Computed values

- MoSi4C5 (P3m1): DFT-HSE06 computed electronic band gap 0.0 eV